Computed values

We ran r2SCAN on Sc20Ti20BN30 (Cm, no. 8) (spin polarization neglected) and found that its cell volume per atom is 12 Å³/atom.

We ran r2SCAN on Cu2SnTeSe2 (Imm2, no. 44) and found that its calculated bandgap is 0.0 eV.

We ran r2SCAN on Y17Zr6WO36 (P1, no. 1) (remark: the magnetic order is undecided) and found that its largest atom-resolved magnetic moment is 0.40 μ_B, its spontaneous magnetization is 0.01 T and its energetic preference for ferromagnetism over the lowest-lying alternative ordering is 0.0 meV per magnetic atom.

We ran r2SCAN+U on Ba2CoTeO6 (C2/m) and found that its density is 6.63 g/cc and its energy above the lowest-energy combination of other phases is -52 meV per atom.

When SrPd4Au8 (I4/mmm, no. 139) is calculated with r2SCAN, the cell volume per atom is 18 Å³/atom.

We ran r2SCAN on a LaCu2Sn2(001) slab (P4/nmm, no. 129) and found that its non-dissociative CO2 adsorption energy with the r2SCAN functional is -1.52 eV.

When a Nd2Bi(112) slab (I4/mmm, no. 139) is calculated with r2SCAN+rVV10, the surface energy γ is 0.9 J/m2.

When NaAsF6 (sodium hexafluoroarsenate(V)) (Fm-3m, no. 225) is calculated with HSE06, the calculated bandgap is 8.2 eV.